First-principles data

ZnTi$_3$B$_4$ (space group Pmmm) by r2SCAN -> mean atomic volume 10.1 Å3/atom
BaLiCl$_3$ (space group Pm$\bar{3}$m) by r2SCAN -> TD-DFT optical penetration depth δ$_p$ at λ = 30.4 nm 100.7 nm, TD-DFT optical penetration depth δ$_p$ at λ = 58.4 nm 6.4 nm, reflectivity at 30.4 nm (TDDFT) 0.56 %, reflectivity at 58.4 nm (TDDFT) 19.8 %, 1/e absorption depth at 30.4 nm normalised to that at 58.4 nm 15.8
Tl$_2$HgSr (space group P4/mmm) by r2SCAN -> hyperbolic window width ΔE 0.00 eV, metric chroma (C*) 7, lightness in CIE L*a*b* colour space 94, CIELAB a* -3, b* 6, minimum plasma frequency over polarization directions 6.43 eV
MgCl$_2$O$_4$ (space group C2) by r2SCAN -> computed energy gap 2.84 eV
NbMoO$_6$H (space group P1) by r2SCAN -> mass density 4.30 g/cm^3, energy relative to competing phases 30 meV per atom, cohesive energy of the solid 5.69 eV per atom
HgMg$_3$Ca$_4$ (space group Im$\bar{3}$m) by r2SCAN -> ΔH$_f$ -0.19 eV per atom
NH4Cl (space group P-43m) by r2SCAN -> net spin moment 0.00 μB per atom
MgK$_2$Cl$_4$ (space group P2$_1$) by r²SCAN, of the electrons alone, at long wavelengths -> refractive index n 1.505, optical anisotropy Δn 0.006